First-principles data

Formula	Case	Method	Remark	Result
rearranged form of bare β-Si3N4(0001), after replacing 2 N by 3 O at 2.7 places per nm²	reaction 2 N(surface) + 3 H2O(g) → 3 O(surface) + 2 NH3(g), surface unit cell of 1.50 nm²	r²SCAN+rVV10	not checked against measurements; a rebuilt layer, which a real surface needn't reach; its edge-sharing tetrahedra may be unusually reactive	mean reaction energy (from zero up to this coverage) -5.65 eV; mean reaction energy (from 2.0 per nm² up to this coverage) -5.24 eV
Si(100)-(2×1) passivated with one H per dimer atom (two per dimer)	etch step (*Ge)2(*GeH)SiH + HCl(g) → (*Ge)(*GeH)SiHCl + *GeH (HCl breaking the Si-Ge back bond; Ge in place of three of the site's Si neighbours), surface unit cell of 1.18 nm²	ωB97M-V//r²SCAN+rVV10	not checked against measurements	adsorption energy before reaction (negative if bound) -0.19 eV; reaction energy (from the separated reactants to the product, at the best site found) -0.14 eV
monoclinic HfO2	Ba_{Hf} center	DD-RSH-CAM	-	distance from the Ba atom to its nearest neighbour, O (charge 0) 2.34 Å; displacement of the Ba atom from the lattice site (charge 0) 0.33 Å; distance from the Ba atom to its nearest neighbour, O (charge -1) 2.34 Å; displacement of the Ba atom from the lattice site (charge -1) 0.42 Å; distance from the Ba atom to its nearest neighbour, O (charge -2) 2.32 Å; displacement of the Ba atom from the lattice site (charge -2) 0.23 Å
bare Mo(110) surface relative to amorphous SiO2 with 4.1 OH nm⁻²	initial uptake of MoCl5 after the inhibitor butyl(dimethylamino)dimethylsilane (100 Pa; a full layer wherever it stays), partial pressure of the precursor: 10 Pa	transition-state theory on optB88-vdW//r²SCAN+rVV10 (no better than guessing on published processes)	r2SCAN+rVV10 missed its lab check on sticking probabilities; first steps on ideal surfaces, not a film's selectivity; one patch of a glass that a learned potential made; the slab has a lower form; this approach missed its lab check on selectivity; uptake on Mo(110) is rough; uptake on SiO2 is rough	log10 of the uptake rate on Mo(110) over that on SiO2 (250 °C) 8.8; log10 of the uptake rate on Mo(110) over that on SiO2 (400 °C) 7.8